{"compound": "Zr4RuAlC2", "space_group": "P-6m2", "method": "PET-MAD-S 1.6 (machine-learned potential)", "lowest optical phonon at the zone centre (negative if imaginary) [cm⁻¹]": 59.31}
{"compound": "KAg2AsO4", "space_group": "#23", "method": "MACE-MPA-0 (machine-learned potential)", "lowest optical phonon at the zone centre (negative if imaginary) [cm⁻¹]": 45.78}
{"compound": "Ag3CuAl6", "space_group": "#156", "method": "MACE-MPA-0 (machine-learned potential)", "lowest optical phonon at the zone centre (negative if imaginary) [cm⁻¹]": 38.97}
{"compound": "Mg2Pb2S3Se", "space_group": "#35", "method": "PBEsol", "lowest optical phonon at the zone centre (negative if imaginary) [cm⁻¹]": 34.16}
{"compound": "Ag7In", "space_group": "Fm-3m", "method": "PBEsol", "lowest optical phonon at the zone centre (negative if imaginary) [cm⁻¹]": 69.94}
{"compound": "Li7Cu", "space_group": "#65", "method": "r2SCAN", "lowest optical phonon at the zone centre (negative if imaginary) [cm⁻¹]": 65.52}
{"compound": "V5C3P2", "space_group": "#166", "method": "PET-OMAD-S (machine-learned potential)", "lowest optical phonon at the zone centre (negative if imaginary) [cm⁻¹]": 136.3}
{"compound": "Pb2Sn4BeCdTe8", "space_group": "#69", "method": "PET-MAD-S 1.6 (machine-learned potential)", "lowest optical phonon at the zone centre (negative if imaginary) [cm⁻¹]": -164.2}
{"compound": "Ti4C2AsSe", "space_group": "#187", "method": "PET-MAD-S 1.6 (machine-learned potential)", "lowest optical phonon at the zone centre (negative if imaginary) [cm⁻¹]": 131.5}
{"compound": "Mn5Pt4Au", "space_group": "#123", "method": "PBEsol", "remark": "not the ground state", "lowest optical phonon at the zone centre (negative if imaginary) [cm⁻¹]": 45.28}
{"compound": "Hf2TaGe2", "space_group": "#127", "method": "PET-OMat-S (machine-learned potential)", "lowest optical phonon at the zone centre (negative if imaginary) [cm⁻¹]": 75.66}
{"compound": "Ni2CuIn2", "space_group": "#156", "method": "MACE-MPA-0 (machine-learned potential)", "lowest optical phonon at the zone centre (negative if imaginary) [cm⁻¹]": 75.87}